crystal & symmetry & method & result \\
\hline
Pd$_5$AgTe & P4/mmm, tetragonal & r2SCAN & states at the Fermi level per eV per atom of its element (Pd 4d) 0.28; states at the Fermi level per eV per atom of its element (Ag 4d) 0.12; states at the Fermi level per eV per atom of its element (Te 5s) 0.048; states at the Fermi level per eV per atom of its element (Te 5p) 0.47 \\
Fr2PuBr6 & P-3m1 & r²SCAN+rVV10 shifted to the HSE06 gap & refractive index at 589 nm (across c) 2.01; refractive index at 589 nm (along c) 2.09 \\
Ra$_3$CdTa$_2$O$_9$ & P$\bar{3}$m1, trigonal & r2SCAN & distance to the next valence band 0.00 eV \\
CrPO$_4$ & Pnma, orthorhombic & r²SCAN+U & gap slope with pressure 38.7 meV/GPa; calculated gap slope with log volume -4.87 eV; calculated least direct gap slope with log volume -5.13 eV; log moment slope with log volume 0.13; hydrostatic bulk modulus 126 GPa \\